Computed values

Q: What does PET-MAD-S 1.6 (machine-learned potential) give for SiGe2N4 (space group R3m)?
A: The average volume per atom is 9.3 Å³/atom.